DFT results

r2SCAN+rVV10 gives tetragonal CsSH in I4/m a magnetic moment per atom of 0.0 μ_B/atom. r²SCAN gives tetragonal CaGaN in P4/nmm a magnetic moment per atom of 0.0 μ_B/atom. r2SCAN+rVV10 gives orthorhombic LiCdCl$_3$ in Pnma a magnetic moment per atom of 0.0 μ_B/atom. r2SCAN+rVV10 predicts that tetragonal SrTe$_3$O$_8$ in P4$_2$/m has a magnetic moment per atom of 0.0 μ_B/atom. r²SCAN predicts that Y2Cu2Tl in Cmmm has a magnetic moment per atom of 0.0 μ_B/atom. r2SCANh gives Mg4TeSe2S in Pmn21 a magnetic moment per atom of 0.0 μ_B/atom. r²SCAN gives cubic Sr$_3$Sb$_4$O$_{12}$ in Im$\bar{3}$m a magnetic moment per atom of 0.0 μ_B/atom. HSE gives tetragonal ordered Mg$_{0.25}$Hg$_{0.25}$Zn$_{0.5}$S in I$\bar{4}$2m a magnetic moment per atom of 0.0 μ_B/atom. r²SCAN gives tetragonal LuPt$_2$Si$_2$ in I4/mmm a magnetic moment per atom of 0.0 μ_B/atom. r2SCAN+rVV10 gives rhombohedral AgIn$_5$S$_8$ in R$\bar{3}$m a magnetic moment per atom of 0.0 μ_B/atom. r2SCAN+U gives K2Fe2O(BO3)2 in P321 a magnetic moment per atom of 0.0 μ_B/atom. HSE predicts that cubic ordered In$_{0.75}$Al$_{0.25}$Sb in P$\bar{4}$3m has a magnetic moment per atom of 0.0 μ_B/atom. r2SCAN+rVV10 predicts that trigonal Na$_2$Zr(OH)$_6$ in P$\bar{3}$ has a magnetic moment per atom of 0.0 μ_B/atom. r2SCAN+rVV10 predicts that cubic MgIn$_2$S$_4$ in Fd$\bar{3}$m has a magnetic moment per atom of 0.0 μ_B/atom. r2SCAN+rVV10 predicts that tetragonal ThZrSb in I4/mmm has a magnetic moment per atom of 0.0 μ_B/atom. r2SCAN+U gives tetragonal Mg$_{30}$ZnSnO$_{32}$ in P4/mmm a magnetic moment per atom of 0.0 μ_B/atom. r²SCAN predicts that cubic Sc$_2$RhAl in Fm$\bar{3}$m has a magnetic moment per atom of 0.0 μ_B/atom. r²SCAN gives orthorhombic Sc$_3$RuAg$_2$ in Cmmm a magnetic moment per atom of 0.0 μ_B/atom. r2SCANh predicts that monoclinic Li$_2$GeN$_2$ in P2$_1$/c has a magnetic moment per atom of 0.0 μ_B/atom. r²SCAN predicts that In8SiO14 in Pmc21 has a magnetic moment per atom of 0.0 μ_B/atom. r2SCAN+rVV10 predicts that MgSb2Se4 in Cmc21 has a magnetic moment per atom of 0.0 μ_B/atom. r²SCAN gives rock-salt YSb in Fm$\bar{3}$m a magnetic moment per atom of 0.0 μ_B/atom. HSE gives monoclinic Al$_2$Te$_3$ in Cc a magnetic moment per atom of 0.0 μ_B/atom. r²SCAN gives tetragonal La$_2$YSb$_2$ in P4/mbm a magnetic moment per atom of 0.2 μ_B/atom. r2SCAN+rVV10 predicts that orthorhombic YMoB$_4$ in Pbam has a magnetic moment per atom of 0.0 μ_B/atom. revTPSS predicts that Sc6HO in P-31c has a magnetic moment per atom of 0.0 μ_B/atom. r2SCAN+U predicts that triclinic MnTaO$_4$ in P$\bar{1}$ has a magnetic moment per atom of 0.0 μ_B/atom. r²SCAN gives Sr2Ta2O7 in Fd-3m a magnetic moment per atom of 0.0 μ_B/atom. r²SCAN predicts that orthorhombic BaMg$_5$Au$_2$ in Immm has a magnetic moment per atom of 0.0 μ_B/atom. r²SCAN gives Sr3SiO5 in P63mc a magnetic moment per atom of 0.0 μ_B/atom. r²SCAN gives LiTaTeO6 in P-31c a magnetic moment per atom of 0.0 μ_B/atom. HSE gives inverse spinel Zn2SnO4 in Imma a magnetic moment per atom of 0.0 μ_B/atom.